r²SCAN+rVV10 run on GeIn2P4Zn in No. 121 finished: volume = 22.5 Å³ per atom
r²SCAN run on Ho6Ni16Si7 in No. 225 finished: volume = 13.6 Å³ per atom
r²SCAN run on CdRb2SiTe4 in No. 121 finished: volume = 36.0 Å³ per atom
r²SCAN run on As4Au19P16PbPdTl9 in No. 6 finished: volume = 21.9 Å³ per atom